A freestanding sheet of ZrVSnSe6 (space group Cm) (1L) was studied in HSE06+D3(BJ) (remark: doubtful: it includes the strain energy of another functional's geometry), where its enthalpy of formation equals -0.7 eV/atom.

Within PBEsol, a (100)-oriented slab of MgBiS2Br (around 13 Å in thickness, indices relative to the ordered structure's axes, outermost Bi exchanged for In) is found to have a valence band maximum below the vacuum level of 5.4 eV.

Within r2SCAN, SnGe6STe6 (space group Cm) is found to have a calculated largest energy gap near the Fermi level of 0.543 eV and a calculated energy gap between occupied and unoccupied states of 0.543 eV.

A (110) slab of FeCo4Al3 (space group P4/mmm) (film thickness 10.0 Å) was studied in LDA, where its work function equals 4.9 eV.

LuAlSi (space group Cmcm) was studied in PBEsol, where its DOS within ~0.2 eV of EF equals 0.286 states/eV per atom.

Within r2SCAN, La2NiCu3Si4 (space group P-4m2) is found to have a DOS within ~0.4 eV of EF of 0.356 states/eV per atom.

A (10-10) slab of Sc2InN (space group P63/mmc) (film thickness 8.4 Å) was studied in r2SCAN, where its DOS within ~0.2 eV of EF equals 0.769 states/eV per atom.

A (100) slab of TaIrNiZn (space group I-4m2) (film thickness 7.8 Å) was studied in LDA (remark: doubtful: it includes the strain energy of another functional's geometry), where its specific surface energy equals 2.7 J m-2.

A (110) slab of Ti2MoCu (space group Fm-3m) (film thickness 4.3 Å) was studied in HSEsol, where its DOS within ~0.2 eV of EF equals 0.827 states/eV per atom.

Within MACE-MPA-0 (machine-learned potential), Cd substituting for Au (site 4 of 5) in Mg3Au12In (space group P4/mmm) (1 in 24) is found to have a ΔE_sub of 0.1 eV.

Within MGGAC, Na2BaFeV2O8 (space group P-3m1) is found to have a DOS within ~0.4 eV of EF of 0.189 states/eV per atom, an electron spin polarization in an energy window around EF of -99.95 % and a largest on-site spin moment of 3.815 μ_B.

Within r2SCAN+D3(BJ), a sheet of SbAsO3 (space group P21/c) (1 layer) is found to have a calculated bandgap of 4.5 eV.

Within GAM, a freestanding sheet of CeH2P2O6 is found to have a valence band maximum below the vacuum level of 6.7 eV.

Within PBEsol+DMFT, a (100) slab of TbRh2Ge2 (space group I4/mmm) (film thickness 6.1 Å) (remark: 4f levels left out) is found to have a calculated bandgap of 0.0 eV.

A neutral V_Pd center (site 2 of 3) in Ba2LaPd4Sn3 (space group P-4m2) (relative to the pure elements, supercell of 30 atoms) was studied in r2SCAN, where its formation energy equals 1.3 eV.

Pb substituting for Mg (12-fold site) in Mg9LaGa3 (space group P-1) (1 in 18) was studied in SG4, where its DOS within ~0.4 eV of EF equals 0.419 states/eV per atom.

A Hf_Ti center in Ti2WAl (space group Fm-3m) (site fraction 1/16) was studied in SevenNet-0 (machine-learned potential), where its ΔE_sub equals 0.3 eV.

A (001) slab of Ti3CuAl2 (space group P2/m) (film thickness 20.5 Å) was studied in r2SCAN+D3(BJ)-ATM, where its specific surface energy equals 2.1 J m-2.

ZrW6B7 (space group P-1) (close pair) was studied in PBEsol (remark: doubtful), where its pair binding energy (negative = bound) equals 0.101 eV.

Within HSE06+D3(BJ), S substituting for Se (3-fold site) in Sb3Se4 (space group R-3m) (1 in 16) is found to have a DOS within ~0.4 eV of EF of 0.334 states/eV per atom.

SrMoNiP2 (space group I-4m2) was studied in PBEsol+DMFT, where its largest long-lived d-shell local moment in the paramagnetic state equals 0.154 μ_B and its largest equal-time local magnetic moment of any d shell equals 1.745 μ_B.

Within vdW-DF-cx, a neutral V_Ge center (site 4 of 7) in ordered Sn0.125Ge0.875Se0.375Te0.625 (space group Pm) (32-atom supercell) is found to have a calculated largest energy gap near the Fermi level of 0.289 eV and a calculated energy gap between occupied and unoccupied states of 0.000 eV.

A neutral Li_i center in InGa2Al4N7 (space group R3m) (42-atom supercell) was studied in HSE06, where its calculated largest energy gap near the Fermi level equals 1.763 eV and its calculated energy gap between occupied and unoccupied states equals 0.000 eV.

YAlC (space group Cmcm) was studied in PBEsol, where its lowest zone-center optical phonon frequency (negative if imaginary) equals 158.6 1/cm.